Task: estimate the the RPA on a reaction (on r2SCAN's orbitals, with some energies from r2SCAN) result for rock-salt ScAs in Fm-3m (reaction: uptake_O2) (remark: with the correction of another form of a product).
Answer: energy released by reactive uptake of O₂ in the random-phase approximation 8.98 eV per molecule

Q: What does DFT-PBEsol give for antiperovskite MgCo₃C?
A: The shear modulus G is 127 GPa and the Young's modulus is 318 GPa.